Computed values

Within SCAN, HfRh3 (space group Pm-3m) is found to have a mean density of states in a window of roughly ±0.2 eV centred on EF of 0.799 states/eV per atom and an avg. Fermi velocity vF of 4.678 10⁵ m/s.
Within PBE0, lithium arsenide (Li₃As) (space group Fm3̄m) is found to have a calculated Eg of 2.51 eV.